Computed values

[DFT-HSE06] tetragonal Fr₃Sn₂Br₇ (francium tin bromide) (I4/mmm, #139): theoretical band gap = 1.32 eV